{"compound": "Au6Zn5Al", "space_group": "C2/m", "method": "r2SCAN", "electric field gradient V_zz at Al [×10²¹ V/m²]": -0.27, "EFG asymmetry parameter η at the Al site": 0.80, "modulus of the aluminum nuclear quadrupole coupling e²Qq/h [MHz]": 0.968, "position of the highest-frequency peak in the aluminum NQR spectrum [MHz]": 0.264}